Calculated properties

La2Y [P63/mmc] (spin-orbit: if heavy) was studied in linear response in r2SCAN (remark: relaxed again to a volume 9% larger than its try's), where its electron-phonon coupling λ in r2SCAN, with any correction for spin-orbit coupling equals 2.59.
Within linear response in r2SCAN, MgNbCoB6 [Pmma] (spin-orbit: if heavy) is found to have an electron-phonon coupling λ in r2SCAN, with any correction for spin-orbit coupling of 0.36.